## clean TiN (100) facet, reaction RuCpEt(CO)2 → Ru(C5H5)(CO)2* + Et* (RuCpEt(CO)2 = dicarbonyl(cyclopentadienyl)(ethyl)ruthenium) at a full inhibitor layer of aniline (bound by aniline → C6H6N* + ½ H2; 4.5 per nm²), less one molecule per cell,, 1.78 nm² cell, gas at 10 Pa
transition-state theory on rev-vdW-DF2//r2SCAN+rVV10 results
remark: not checked against measurements; with estimated vibrations
Arrhenius activation energy Ea with the adsorbed state as initial state, T = 250 °C: 1.47 eV
log10 of the first-order rate constant for reaction of the adsorbed species, in s⁻¹, at 250 °C: 0.7
log10(k_−1/s⁻¹) for the reverse step at 250 °C: 11.2
lg(rf / s⁻¹) per site, reverse reaction excluded, T = 250 °C: -8.4

## amorphous HfO2 with 6.7×10¹⁴ OH/cm², reaction O-H* + HfCpCl3 → O-Hf(C5H5)Cl2* + HCl (HfCpCl3 = trichloro(cyclopentadienyl)hafnium) at a full inhibitor layer of butanethiol (bound by BuSH + OH* → C4H9S* + H2O; 3.3 per nm²), less one molecule per cell,, 1.19 nm² cell, gas at 10 Pa
transition-state theory on optB88-vdW//r2SCAN+rVV10 results
remark: not checked against measurements; one patch of a glass that a learned potential made; with estimated vibrations
Arrhenius activation energy Ea with the adsorbed state as initial state, T = 250 °C: 0.79 eV
log10 of the first-order rate constant for reaction of the adsorbed species, in s⁻¹, at 250 °C: 5.5
log10(k_−1/s⁻¹) for the reverse step at 250 °C: 10.1
Arrhenius activation energy for desorption of the gaseous product at 250 °C: 0.32 eV
common logarithm of k_des in s⁻¹ for the volatile product at 250 °C: 12.1
log10 of the reaction probability per surface collision at 250 °C: 0.0